First-principles data

Sr$_{5}$Ti$_{4}$O$_{13}$ in the Ruddlesden-Popper structure with 2 substitutional Zr on the Ti sublattice per 2-formula-unit cell, lowest arrangement found, stress-free, space group Cc / GGA-PBEsol (remark: not checked against measurements) / computed band gap E$_{g}$: 2.02 eV
zinc and hafnium co-doped AlN, hexagonal BN-like polymorph with planarity enforced, 8.33% and 8.33% of cation sites respectively, lattice-matched in plane to wurtzite (0001), biaxially strained by 0%, one SQS supercell (Al$_{40}$Zn$_{4}$Hf$_{4}$N$_{48}$) / GGA-PBEsol (remark: the same calculation in HSE06 missed its lab check) / computed band gap E$_{g}$ (counting any defect levels): 2.08 eV
Y,Ta co-doped antipolar orthorhombic Pbca Hf$_{0.5}$Zr$_{0.5}$O$_{2}$ with 6.25% Y and 6.25% Ta on the cation sites, coherent with the (001) plane of the polar phase at 0% biaxial strain, in its own most stable orientation, one SQS supercell (Hf$_{14}$Zr$_{14}$Y$_{2}$Ta$_{2}$O$_{64}$) / DFT-LDA (remark: not checked against measurements) / computed band gap E$_{g}$ (counting any defect levels): 3.71 eV
t-phase Hf$_{0.5}$Zr$_{0.5}$O$_{2}$ (P42/nmc) with 3.12% Ba (cation-site basis) and 1.56% compensating O vacancies (O-site basis), coherent with the (111) plane of the polar phase at -3% biaxial strain, in its own most stable orientation, one SQS supercell (Zr$_{16}$Hf$_{15}$BaO$_{63}$) / GGA-PBEsol (remark: not checked against measurements; the tetragonal cell is distorted, and is tetragonal only on average) / computed band gap E$_{g}$ (counting any defect levels): 3.92 eV
magnesium and titanium co-doped Al$_{0.75}$Sc$_{0.25}$N, hexagonal BN-like polymorph with planarity enforced, 8.33% and 8.33% of cation sites respectively, fully relaxed, single Al$_{28}$Sc$_{12}$Ti$_{4}$Mg$_{4}$N$_{48}$ SQS / HSE06 on r²SCAN+rVV10 geometries (remark: this method missed its lab check) / computed band gap E$_{g}$ (counting any defect levels): 2.17 eV
P21/c Hf$_{0.5}$Zr$_{0.5}$O$_{2}$ with 12.5% of the cations replaced by Y and 6.25% by Mo, fully relaxed, single Hf$_{13}$Zr$_{13}$Y$_{4}$Mo$_{2}$O$_{64}$ SQS / GGA-PBEsol (remark: not checked against measurements) / computed band gap E$_{g}$ (counting any defect levels): 1.75 eV
rock salt ZnS with Mg on 25% of the cation sites, stress-free, one quasi-random Zn36Mg12S48 cell / HSE06 on r²SCAN+rVV10 geometries (remark: this method missed its lab check) / computed band gap E$_{g}$ (counting any defect levels): 1.52 eV
a parallel bilayer of CdI2-type ZnCl2 on PtS2 in AbC BcA stacking, sites lettered from the bottom, anions in capitals, strained to a common lattice / rev-vdW-DF2 (remark: not checked against measurements) / computed band gap E$_{g}$: 1.74 eV
polar orthorhombic (Pca21) ZrO2 with uncompensated vacancies on 3.12% of the O sites, (111) film at 0% biaxial strain, Zr32O62 cell, uniform polarization reversal with oxygen crossing the cation planes, through Pbcm / HSE06 on r²SCAN+rVV10 geometries / computed band gap E$_{g}$ (at the transition state): 2.52 eV
ZrO$_{2}$, tetragonal, S.G. P42/nmc, cation sites 3.12% Ge and 3.12% Sn, fully relaxed, single Zr$_{30}$GeSnO$_{64}$ SQS / HSE06 on r²SCAN+rVV10 geometries (remark: not checked against measurements) / computed band gap E$_{g}$ (counting any defect levels): 5.66 eV
beryllium- and tin-codoped wurtzite GaN, with 12.5% and 12.5% of cation sites occupied, respectively, zero stress, one Ga$_{36}$Be$_{6}$Sn$_{6}$N$_{48}$ SQS supercell, coherent switching path through the planar layered-hexagonal structure / HSE06 on r²SCAN+rVV10 geometries / computed band gap E$_{g}$ (at the transition state): 1.70 eV
anatase TiO$_{2}$ co-doped with 1 Al and 1 V on Ti sites per 16 formula units, configuration: lowest-energy found, stress: none, space group: Pm / HSE06 on r²SCAN+rVV10 geometries (remark: not checked against measurements) / computed band gap E$_{g}$: 3.36 eV